First-principles data

- Ti10Al3Sb3 (#189): r²SCAN absolute value of the nuclear quadrupole coupling constant of antimony 150 MHz, frequency of the uppermost Sb NQR line 40.4 MHz
- Rb3Ag2HgCl9 (#164): r2SCAN+rVV10 Cl 3p PDOS per atom integrated over occupied states 5.6, barycentre of the filled part of the Cl 3p band referenced to the Fermi energy -2.42 eV
- NbCrP (#189): r²SCAN V/N 14 Å³ per atom
- Hf5Ga3S (P63/mcm): r²SCAN mean Bader basin volume V_Bader of Hf 15.8 Å3, mean Bader basin volume V_Bader of Ga 22.8 Å3, mean Bader basin volume V_Bader of S 18.2 Å3
- ScRh6GeP3 (P-6): r²SCAN Ge 4p PDOS per atom integrated over occupied states 2.8, barycentre of the filled part of the Ge 4p band referenced to the Fermi energy -4.66 eV, P 3p PDOS per atom integrated over occupied states 3.4, barycentre of the filled part of the P 3p band referenced to the Fermi energy -5.12 eV
- LaPtAu11 (#12): r²SCAN volume-normalised absorption cross-section of a small spherical particle in water over 400–700 nm 20 μm²/μm³, volume-normalised absorption cross-section of a small spherical particle in water over 700–1350 nm 4.5 μm²/μm³
- Fr2PdF4 (#123): r²SCAN energy above the convex hull 0.0 meV atom⁻¹, D_calc 5.69 g/cm^3, ΔE_f with SOC -2.332 eV per atom
- Rb4Y3PuTe8 (#166): r2SCAN+rVV10 shifted to the HSE06 gap index of refraction at 589 nm for light polarized perpendicular to the c-axis 2.65, RI at 589 nm (along c) 2.40
- KHgUBr6 (P-31c): r2SCAN+U net magnetization 0.0 μ_B/atom
- C11H11NO2 (#4): HSE theoretical bandgap energy 4.8 eV
- ScMn6Ga2Ge4 (P-6m2): r²SCAN d ln μ/d ln V of the magnetic moment μ 1.30, bulk modulus under hydrostatic loading 88.5 GPa
- Hf5Ge3N (#193): r²SCAN electric field gradient V_zz at Ge 9.04 ×10²¹ V/m², Ge quadrupolar asymmetry parameter η_Q 0.77, absolute value of the nuclear quadrupole coupling constant of germanium 42.8 MHz, frequency of the uppermost Ge NQR line 6.78 MHz, electric field gradient V_zz at N -1.38 ×10²¹ V/m², N quadrupolar asymmetry parameter η_Q 0.00
- Li2Ni2PtO6 (#12): r2SCAN+U shifted to the HSE06 gap theoretical energy difference ΔE (absorption onset minus band gap) 0.14 eV, energy at which direct absorption first reaches 10 per micrometre 2.88 eV, direct absorption coefficient at 589 nm 4.2 per μm, η_max of an ideal 0.5 μm thick solar cell (direct transitions only) 20.8 %
- Ti4NiRh (P4/mmm): r²SCAN elastic modulus c11 280 GPa, elastic modulus c12 103 GPa, elastic modulus c13 120 GPa, elastic modulus c33 218 GPa, elastic modulus c44 85.1 GPa, elastic modulus c66 65.6 GPa
- Mg4Ni3Pd (R-3m): r²SCAN ⟨q_Bader⟩(Mg) 1.57 e, ⟨q_Bader⟩(Ni) -1.45 e, ⟨q_Bader⟩(Pd) -1.91 e
- Ti3NiPd2 (#65): r²SCAN ⟨q_Bader⟩(Ti) 1.24 e, ⟨q_Bader⟩(Ni) -1.16 e, ⟨q_Bader⟩(Pd) -1.28 e